Computed values

With r²SCAN+rVV10, we obtain for the etch step (*O)3Si(OCH3) + HF(g) + NH3(g) → (*O)3SiF + CH3OH(g) + NH3(g) (HF replacing OCH3, with NH3 as the proton's relay) on α-cristobalite SiO₂(101) with 4.9 OCH₃ per nm² (1.63 nm² cell) a position of the slab's highest filled level prior to reaction, with the vacuum level set to zero of -6.72 eV, a lowest unoccupied level of the slab relative to the vacuum level before reaction of -0.48 eV, a highest occupied energy level of the slab relative to vacuum after the reaction step and removal of any gaseous product of -6.84 eV and a bottom of the slab's unoccupied states relative to vacuum at the end of the step, with any evolved gas removed of -0.61 eV.
Calculations on W_Hf–Vac_O in monoclinic hafnium oxide (charge 0, spin 1, on the O site with 4 Hf at a mean 2.20 Å, about C1 symmetry, nucleus: Hf with 6 O at 2.06 to 2.19 Å, 3.32 Å from the atom with the most spin) with HSE06 (remark: hardly checked against measurements for such a metal; the isotropic part lacks core polarization) yield a Hf-177 isotropic HFCC of -16.4 MHz and a ¹⁷⁷Hf anisotropic hyperfine parameter b (A∥ = a + 2b) of -0.96 MHz.